formula	space group	functional	minimum vertical gap Eg,dir in qsGW [eV]
MgSnAs2	P-4m2, No. 115	QSGW	1.05
Mg3HgSe4	Pmn21, No. 31	QSGW	3.73
MgCdAs4	F222	QSGW	1.79
Pb2WMoO8	I-4, No. 82	QSGW	5.18
Sn2TeI2	R-3m, No. 166	QSGW	1.63
PbTiO4	Pca21, No. 29	QSGW	3.45